First-principles data

Crystal & Space group & System & Method & Maximum atomic moment m$_{max}$ within r²SCAN+U+V [μB] \\
\hline
LiV$_{4}$O$_{5}$F$_{7}$ & P1, triclinic & element: V & r2SCAN+U+V (U and V by linear response) & 0.81 \\
MgCr$_{2}$Se$_{4}$ & Fd$\bar{3}$m, cubic & element: Cr & r2SCAN+U+V (U and V by linear response) & 3.30 \\